Within r²SCAN, Ba2HfO4 [Pnma] is found to have a magnetization M of 0.00 μB/atom.

Within r²SCAN, ThTe2I2 [C2/m] is found to have an average electron effective mass of 0.36 m_0.

Within r²SCAN, LaTiTaO6 [#19] is found to have a magnetization M of 0.00 μB/atom.

CaAgSb [#186] (temperature: 300) was studied in PET-OMAD, anharmonic (SCPH) (on a structure that the potential relaxed and DFT didn't), where its minimum static SCPH frequency in the supercell at room temperature with a machine-learning interatomic potential equals 25 cm-1, its static frequency of the softest cell-doubling mode at room temperature (SCPH, machine-learned potential) equals 41 cm-1, its lattice anharmonicity σ from SCPH calculations at room temperature with a machine-learned force field equals 0.27, its vibrational free energy F_vib at room temperature (SCPH, ML potential) equals -48.8 meV per atom and its lowest temperature of dynamical stability from SCPH with an MLIP equals 0.0 K.

Ho2CrO6 [#11] (NSP calculation) was studied in r²SCAN, where its mass density equals 6.75 g/cm^3.

Within r2SCAN+rVV10, YCuTe2 [P63mc] is found to have a cell volume per atom of 27.8 A^3/atom.

Within r²SCAN, NaAgF2 [#59] is found to have a wavenumber of the softest optical phonon of 49 cm-1, a wavenumber of the lowest infrared-active vibration of 86 cm-1 and a negative-permittivity bandwidth in the 30–330 cm⁻¹ range of 74 cm-1.

Li2LaIn [#225] was studied in a learned potential, quasi-harmonic to first order, on a structure that the potential relaxed and DFT didn't, where its MLIP-predicted CLTE at room temperature, averaged over the three axes equals 17.3 10⁻⁶/K, its average linear CTE (300–1000 K, MLIP) equals 18.2 10⁻⁶/K, its Grüneisen γ (300 K, ML potential) equals 1.35, its thermal pressure coefficient at room temperature from a machine-learning potential equals 2.31 MPa/K, its linear thermal expansion coefficient along the a axis at room temperature from a machine-learning potential equals 17.3 10⁻⁶/K and its linear thermal expansion coefficient along the b axis at room temperature from a machine-learned potential equals 17.3 10⁻⁶/K.